Q: What does PBEsol+DMFT give for Ag2AuVTe4 (P-42m)?
A: The largest persistent d-electron local moment in the paramagnet is 0.167 μB and the largest instantaneous d-electron local moment is 1.880 μB.